{"formula": "Ca6SiGe5", "sg": "No. 5", "xc": "r2SCAN meta-GGA", "average nearest-neighbor distance at the 7-coordinate Ca site [angstrom]": 3.139}